- LiTl₂GaF₆ (space group P3̄m1): GW (G₀W₀@r2SCAN) theoretical widest gap near the Fermi level 7.911 eV, theoretical gap between filled and empty levels 7.911 eV
- Nb₄AuSiC₂ (space group P6̄m2): r2SCAN+SOC density of states within about 0.4 eV of the Fermi level 0.462 states/eV per atom
- cotunnite hafnium oxide, gadolinium substitutional on hafnium, 12.5% Gd: r²SCAN net spin moment of the cell 6 μB, largest spin moment on one atom 6.743 μB
- Ba2Sr2SnS5 (space group Cm): TASK (remark: doubtful) reflectance at 589 nm 18.96 %, extinction coefficient at 589 nm 0.001